First-principles data

[HISS] H_i in the interface region of HfO2 on In-terminated InP(001), 1.3 Å into the InP from interface 2, the lower cation-terminated (001) face of InP against HfO2, bonded to 1 O at charge +1, bonded to 1 Hf + 1 In at charge -1 (remark: one site in one model; shallow levels aren't counted; its depth differs with its charge): stable charge across the gap of InP = 1 e